A carbon substitutional on oxygen next to a gallium substitutional on indium ($\mathrm{C_{O}}$–$\mathrm{Ga_{In}}$) in bixbyite indium oxide (charge +3, spin 1/2, on the In site with 6 O at a mean 2.19 Å, about C1 symmetry, nucleus: In with 5 O at 2.06 to 2.17 Å, 3.53 Å from the atom with the most spin) was studied in HSE (remark: probably depends on the cell's size), where its NQCC of ¹¹⁵In equals 66.3 MHz, its EFG asymmetry parameter η equals 0.38, its Voronoi atomic spin population ρ equals 0.057 electrons, its PAW-sphere s spin population of the atom equals 0.021 electrons, its PAW-sphere p spin population of the atom equals 0.005 electrons and its d-orbital spin population in the atom's PAW sphere equals 0.001 electrons.